[DFT (LDA)] barium-doped ZrO2 in the polar Pca2_1 phase, Ba on 6.25% of cation sites with compensating V_O on 3.12% of O sites, (001) film at -2% biaxial strain, one quasi-random Zr30Ba2O62 cell, single domain, axis 1 the long one and 3 along the polarization as counted from fluorite (remark: not checked against measurements): elastic stiffness coefficient c11 (Voigt notation) = 401 GPa, elastic stiffness coefficient c22 (Voigt notation) = 315 GPa, elastic stiffness coefficient c33 (Voigt notation) = 346 GPa, elastic stiffness coefficient c23 (Voigt notation) = 121 GPa, elastic stiffness coefficient c13 (Voigt notation) = 135 GPa, elastic stiffness coefficient c12 (Voigt notation) = 178 GPa
[hybrid DFT (HSE06)] Pca2_1 Hf0.5Zr0.5O2:(Gd,Ge) with 12.5% Gd and 6.25% Ge on the cation sublattice and 3.12% charge-compensating V_O on the O sublattice, stress-free, one quasi-random Hf13Zr13Gd4Ge2O62 cell, single domain, axis 1 the long one and 3 along the polarization as counted from fluorite (remark: not checked against measurements): elastic stiffness coefficient c11 (Voigt notation) = 307 GPa, elastic stiffness coefficient c22 (Voigt notation) = 363 GPa, elastic stiffness coefficient c33 (Voigt notation) = 360 GPa, elastic stiffness coefficient c23 (Voigt notation) = 122 GPa, elastic stiffness coefficient c13 (Voigt notation) = 98 GPa, elastic stiffness coefficient c12 (Voigt notation) = 125 GPa
[DFT (PBEsol)] Pca2₁ HfO2 with In on 3.12% and Ta on 3.12% of the cation sites, stress-free, one quasi-random Hf30InTaO64 cell, single domain, axis 1 the long one and 3 along the polarization as counted from fluorite (remark: not checked against measurements): elastic stiffness coefficient c11 (Voigt notation) = 382 GPa, elastic stiffness coefficient c22 (Voigt notation) = 395 GPa, elastic stiffness coefficient c33 (Voigt notation) = 385 GPa, elastic stiffness coefficient c23 (Voigt notation) = 131 GPa, elastic stiffness coefficient c13 (Voigt notation) = 115 GPa, elastic stiffness coefficient c12 (Voigt notation) = 150 GPa
[DFT (r2SCAN)] anion-substituted wurtzite Al0.75Sc0.25N with 2.08 C and 2.08 O atoms per 100 anion sites, stress-free, one quasi-random Al36Sc12CN46O cell, single domain (remark: not checked against measurements): elastic stiffness coefficient c11 (Voigt notation) = 332 GPa, elastic stiffness coefficient c12 (Voigt notation) = 149 GPa, elastic stiffness coefficient c13 (Voigt notation) = 125 GPa, elastic stiffness coefficient c33 (Voigt notation) = 243 GPa, elastic stiffness coefficient c44 (Voigt notation) = 108 GPa
[r2SCAN+rVV10] polar orthorhombic (Pca21) ZrO2 with La on 12.5% of the cation sites and compensating vacancies on 3.12% of the O sites, (111) film at 0% biaxial strain, one quasi-random Zr28La4O62 cell, single domain, axis 1 the long one and 3 along the polarization as counted from fluorite (remark: not checked against measurements; the polar phase is strongly distorted): elastic stiffness coefficient c11 (Voigt notation) = 299 GPa, elastic stiffness coefficient c22 (Voigt notation) = 373 GPa, elastic stiffness coefficient c33 (Voigt notation) = 361 GPa, elastic stiffness coefficient c23 (Voigt notation) = 134 GPa, elastic stiffness coefficient c13 (Voigt notation) = 100 GPa, elastic stiffness coefficient c12 (Voigt notation) = 122 GPa
[r2SCAN+rVV10] wurtzite AlN co-doped with Zn (16.7% of cation sites) and Zr (16.7% of cation sites), (0001) film at -2% biaxial strain, one quasi-random Al32Zn8Zr8N48 cell, single domain (remark: not checked against measurements): elastic stiffness coefficient c11 (Voigt notation) = 332 GPa, elastic stiffness coefficient c12 (Voigt notation) = 160 GPa, elastic stiffness coefficient c13 (Voigt notation) = 128 GPa, elastic stiffness coefficient c33 (Voigt notation) = 315 GPa, elastic stiffness coefficient c44 (Voigt notation) = 81 GPa
[r2SCAN+rVV10] Pca2₁ HfO2 with Gd on 3.12% and Nb on 3.12% of the cation sites, stress-free, one quasi-random Hf30GdNbO64 cell, single domain, axis 1 the long one and 3 along the polarization as counted from fluorite (remark: not checked against measurements): elastic stiffness coefficient c11 (Voigt notation) = 396 GPa, elastic stiffness coefficient c22 (Voigt notation) = 411 GPa, elastic stiffness coefficient c33 (Voigt notation) = 396 GPa, elastic stiffness coefficient c23 (Voigt notation) = 133 GPa, elastic stiffness coefficient c13 (Voigt notation) = 116 GPa, elastic stiffness coefficient c12 (Voigt notation) = 154 GPa
[r2SCAN+rVV10] polar o-Hf0.5Zr0.5O2 with 6.25% of the cations replaced by Ce, (001) film at +2% biaxial strain, one quasi-random Hf15Zr15Ce2O64 cell, single domain, axis 1 the long one and 3 along the polarization as counted from fluorite (remark: not checked against measurements): elastic stiffness coefficient c11 (Voigt notation) = 253 GPa, elastic stiffness coefficient c22 (Voigt notation) = 366 GPa, elastic stiffness coefficient c33 (Voigt notation) = 348 GPa, elastic stiffness coefficient c23 (Voigt notation) = 111 GPa, elastic stiffness coefficient c13 (Voigt notation) = 73 GPa, elastic stiffness coefficient c12 (Voigt notation) = 80 GPa
[r2SCAN+rVV10] wurtzite AlN with Fe on 16.7% of the cation sites, stress-free, one quasi-random Al40Fe8N48 cell, single domain (remark: not checked against measurements; an electronic state is unsure): elastic stiffness coefficient c11 (Voigt notation) = 376 GPa, elastic stiffness coefficient c12 (Voigt notation) = 143 GPa, elastic stiffness coefficient c13 (Voigt notation) = 118 GPa, elastic stiffness coefficient c33 (Voigt notation) = 356 GPa, elastic stiffness coefficient c44 (Voigt notation) = 108 GPa
[DFT (LDA)] polar orthorhombic (Pca21) Hf0.5Zr0.5O2 with Ti on 12.5% of the cation sites, (111) film at 0% biaxial strain, one quasi-random Hf14Zr14Ti4O64 cell, single domain, axis 1 the long one and 3 along the polarization as counted from fluorite (remark: not checked against measurements): elastic stiffness coefficient c11 (Voigt notation) = 377 GPa, elastic stiffness coefficient c22 (Voigt notation) = 396 GPa, elastic stiffness coefficient c33 (Voigt notation) = 378 GPa, elastic stiffness coefficient c23 (Voigt notation) = 128 GPa, elastic stiffness coefficient c13 (Voigt notation) = 109 GPa, elastic stiffness coefficient c12 (Voigt notation) = 149 GPa
[DFT (PBEsol)] erbium-doped HfO2 in the polar Pca2_1 phase, Er on 6.25% of cation sites with compensating V_O on 1.56% of O sites, (001) film at +2% biaxial strain, one quasi-random Hf30Er2O63 cell, single domain, axis 1 the long one and 3 along the polarization as counted from fluorite (remark: not checked against measurements): elastic stiffness coefficient c11 (Voigt notation) = 256 GPa, elastic stiffness coefficient c22 (Voigt notation) = 353 GPa, elastic stiffness coefficient c33 (Voigt notation) = 342 GPa, elastic stiffness coefficient c23 (Voigt notation) = 108 GPa, elastic stiffness coefficient c13 (Voigt notation) = 77 GPa, elastic stiffness coefficient c12 (Voigt notation) = 83 GPa
[DFT (LDA)] wurtzite AlN with In on 16.7% of the cation sites, with the dopants filling adjacent basal planes in turn, stress-free, Al40In8N48 cell, single domain (remark: not checked against measurements): elastic stiffness coefficient c11 (Voigt notation) = 349 GPa, elastic stiffness coefficient c12 (Voigt notation) = 133 GPa, elastic stiffness coefficient c13 (Voigt notation) = 110 GPa, elastic stiffness coefficient c33 (Voigt notation) = 362 GPa, elastic stiffness coefficient c44 (Voigt notation) = 94 GPa
[hybrid DFT (HSE06)] wurtzite AlN co-doped with Sr (12.5% of cation sites) and Ti (12.5% of cation sites), stress-free, one quasi-random Al36Sr6Ti6N48 cell, single domain (remark: not checked against measurements): elastic stiffness coefficient c11 (Voigt notation) = 292 GPa, elastic stiffness coefficient c12 (Voigt notation) = 131 GPa, elastic stiffness coefficient c13 (Voigt notation) = 107 GPa, elastic stiffness coefficient c33 (Voigt notation) = 279 GPa, elastic stiffness coefficient c44 (Voigt notation) = 87 GPa
[DFT (PBEsol)] europium-doped Hf0.5Zr0.5O2 in the polar Pca2_1 phase, Eu on 18.8% of cation sites with compensating V_O on 4.69% of O sites, stress-free, one quasi-random Hf13Zr13Eu6O61 cell, single domain, axis 1 the long one and 3 along the polarization as counted from fluorite (remark: not checked against measurements; the polar phase is strongly distorted; a more distorted form of the stress-free polar phase is lower): elastic stiffness coefficient c11 (Voigt notation) = 306 GPa, elastic stiffness coefficient c22 (Voigt notation) = 355 GPa, elastic stiffness coefficient c33 (Voigt notation) = 345 GPa, elastic stiffness coefficient c23 (Voigt notation) = 130 GPa, elastic stiffness coefficient c13 (Voigt notation) = 108 GPa, elastic stiffness coefficient c12 (Voigt notation) = 132 GPa
[DFT (LDA)] wurtzite AlN with zirconium substituted on 6.25% of cation sites and a compensating cation-vacancy concentration of 2.08% of cation sites, (0001) film at +2% biaxial strain, one quasi-random Al44Zr3N48 cell, single domain (remark: not checked against measurements): elastic stiffness coefficient c11 (Voigt notation) = 330 GPa, elastic stiffness coefficient c12 (Voigt notation) = 123 GPa, elastic stiffness coefficient c13 (Voigt notation) = 116 GPa, elastic stiffness coefficient c33 (Voigt notation) = 247 GPa, elastic stiffness coefficient c44 (Voigt notation) = 117 GPa
[DFT (PBEsol)] scandium-doped ZrO2 in the polar Pca2_1 phase, Sc on 6.25% of cation sites with compensating V_O on 1.56% of O sites, (001) film at -3% biaxial strain, one quasi-random Zr30Sc2O63 cell, single domain, axis 1 the long one and 3 along the polarization as counted from fluorite (remark: not checked against measurements): elastic stiffness coefficient c11 (Voigt notation) = 431 GPa, elastic stiffness coefficient c22 (Voigt notation) = 372 GPa, elastic stiffness coefficient c33 (Voigt notation) = 411 GPa, elastic stiffness coefficient c23 (Voigt notation) = 158 GPa, elastic stiffness coefficient c13 (Voigt notation) = 143 GPa, elastic stiffness coefficient c12 (Voigt notation) = 214 GPa
[DFT (LDA)] wurtzite AlN:Y with 25% cation substitution and Y columns running along the c axis, stress-free, Al36Y12N48 cell, single domain (remark: not checked against measurements): elastic stiffness coefficient c11 (Voigt notation) = 274 GPa, elastic stiffness coefficient c12 (Voigt notation) = 140 GPa, elastic stiffness coefficient c13 (Voigt notation) = 111 GPa, elastic stiffness coefficient c33 (Voigt notation) = 272 GPa, elastic stiffness coefficient c44 (Voigt notation) = 86 GPa
[DFT (PBEsol)] calcium-doped HfO2 in the polar Pca2_1 phase, Ca on 3.12% of cation sites with compensating V_O on 1.56% of O sites, (001) film at 0% biaxial strain, one quasi-random Hf31CaO63 cell, single domain, axis 1 the long one and 3 along the polarization as counted from fluorite (remark: not checked against measurements): elastic stiffness coefficient c11 (Voigt notation) = 376 GPa, elastic stiffness coefficient c22 (Voigt notation) = 382 GPa, elastic stiffness coefficient c33 (Voigt notation) = 380 GPa, elastic stiffness coefficient c23 (Voigt notation) = 128 GPa, elastic stiffness coefficient c13 (Voigt notation) = 118 GPa, elastic stiffness coefficient c12 (Voigt notation) = 149 GPa
[DFT (LDA)] polar orthorhombic (Pca21) HfO2 with Sn on 3.12% of the cation sites and uncompensated vacancies on 3.12% of the O sites, stress-free, one quasi-random Hf31SnO62 cell, single domain, axis 1 the long one and 3 along the polarization as counted from fluorite (remark: not checked against measurements): elastic stiffness coefficient c11 (Voigt notation) = 402 GPa, elastic stiffness coefficient c22 (Voigt notation) = 388 GPa, elastic stiffness coefficient c33 (Voigt notation) = 387 GPa, elastic stiffness coefficient c23 (Voigt notation) = 131 GPa, elastic stiffness coefficient c13 (Voigt notation) = 127 GPa, elastic stiffness coefficient c12 (Voigt notation) = 157 GPa
[DFT (r2SCAN)] ZrO2 in space group Pca2₁ (No. 29), (011) film at -2% biaxial strain, single domain, axis 1 the long one and 3 along the polarization as counted from fluorite (remark: not checked against measurements): elastic stiffness coefficient c11 (Voigt notation) = 423 GPa, elastic stiffness coefficient c22 (Voigt notation) = 420 GPa, elastic stiffness coefficient c33 (Voigt notation) = 395 GPa, elastic stiffness coefficient c23 (Voigt notation) = 141 GPa, elastic stiffness coefficient c13 (Voigt notation) = 132 GPa, elastic stiffness coefficient c12 (Voigt notation) = 173 GPa
[DFT (r2SCAN)] Dy-doped wurtzite AlN with Dy on 8.33% of cation sites, stress-free, one quasi-random Al44Dy4N48 cell, single domain (remark: not checked against measurements): elastic stiffness coefficient c11 (Voigt notation) = 357 GPa, elastic stiffness coefficient c12 (Voigt notation) = 138 GPa, elastic stiffness coefficient c13 (Voigt notation) = 113 GPa, elastic stiffness coefficient c33 (Voigt notation) = 332 GPa, elastic stiffness coefficient c44 (Voigt notation) = 109 GPa
[DFT (PBEsol)] wurtzite ZnO with Na on 4.17% of the cation sites and Sc on 4.17% of the cation sites, stress-free, one quasi-random Zn44Na2Sc2O48 cell, single domain (remark: not checked against measurements): elastic stiffness coefficient c11 (Voigt notation) = 192 GPa, elastic stiffness coefficient c12 (Voigt notation) = 119 GPa, elastic stiffness coefficient c13 (Voigt notation) = 105 GPa, elastic stiffness coefficient c33 (Voigt notation) = 191 GPa, elastic stiffness coefficient c44 (Voigt notation) = 35 GPa
[hybrid DFT (HSE06)] polar orthorhombic (Pca21) HfO2 with Lu on 18.8% of the cation sites and compensating vacancies on 4.69% of the O sites, stress-free, one quasi-random Hf26Lu6O61 cell, single domain, axis 1 the long one and 3 along the polarization as counted from fluorite (remark: not checked against measurements; the polar phase is strongly distorted; a more distorted form of the stress-free polar phase is lower): elastic stiffness coefficient c11 (Voigt notation) = 327 GPa, elastic stiffness coefficient c22 (Voigt notation) = 411 GPa, elastic stiffness coefficient c33 (Voigt notation) = 400 GPa, elastic stiffness coefficient c23 (Voigt notation) = 130 GPa, elastic stiffness coefficient c13 (Voigt notation) = 96 GPa, elastic stiffness coefficient c12 (Voigt notation) = 126 GPa
[r2SCAN+rVV10] polar orthorhombic (Pca21) HfO2 with Nb on 6.25% of the cation sites and N on 3.12% of the anion sites, stress-free, one quasi-random Hf30Nb2O62N2 cell, single domain, axis 1 the long one and 3 along the polarization as counted from fluorite (remark: not checked against measurements): elastic stiffness coefficient c11 (Voigt notation) = 398 GPa, elastic stiffness coefficient c22 (Voigt notation) = 416 GPa, elastic stiffness coefficient c33 (Voigt notation) = 413 GPa, elastic stiffness coefficient c23 (Voigt notation) = 135 GPa, elastic stiffness coefficient c13 (Voigt notation) = 116 GPa, elastic stiffness coefficient c12 (Voigt notation) = 149 GPa